Computed values

With optB88-vdW//r2SCAN+rVV10, we obtain for the reaction O-H* + Hf(NMe2)4 → O-Hf(NMe2)3* + HNMe2 (Hf(NMe2)4 = tetrakis(dimethylamido)hafnium) at a full inhibitor layer of HCOOH (bound by HCOOH + OH* → CHO2* + H2O; 4.1 per nm²), less one molecule per cell, on amorphous SiO$_2$ with 4.1 OH per 100 Å² of surface (1.45 nm² cell) (remark: not checked against measurements; from a constrained structure, not a true saddle; one patch of a glass that a learned potential made; the slab has a lower form) a transition-state energy referenced to the reactants at infinite separation of -1.20 eV and a transition-state energy relative to the adsorbed state of 0.03 eV.
With r²SCAN, we obtain for a Zn atom (bonded to 5 O; 3.71 Å from the defect) at interstitial H (charge -1; as H on metal; nearest metals Zn at 1.6 Å, Ga at 2.6 Å, Zn at 2.6 Å, Zn at 3.0 Å and Ga at 3.1 Å) in Ga-Zn-O in the amorphous phase (Ga:Zn at. ratio 1:1) (remark: such values missed their lab check; a learned potential made the glass; usually not the lowest form at this charge) a zinc-67 quadrupolar coupling C_Q of 15.3 MHz and an electric field gradient asymmetry parameter of 0.40.
Calculations on adsorbed C$_2$H$_2$ on clean CoSi$_2$(111) with a Si–Co–Si triple layer as the outermost layer (coverage 0.91 per nm², intact) with rev-vdW-DF2 yield a shortest C(adsorbate)-Si(surface) bond length of 1.88 Å.
Calculations on CH$_2$CHCH adsorbed on Rh(111) with an O precoverage of 9.9 nm⁻² (1.01 nm² cell) with r2SCAN+rVV10//rev-vdW-DF2 (remark: the same calculation in rev-vdW-DF2 missed its lab check on clean surfaces; the layer rearranges into a higher form than its reference, and a lower one may exist; the search may have missed a lower arrangement of the layer; the slab's lower magnetic state isn't used) yield an E$_f$ (vs. CH$_4$(g), H$_2$(g)) of 3.73 eV and a change in adsorption energy relative to the clean surface (positive = weaker binding) of 1.30 eV.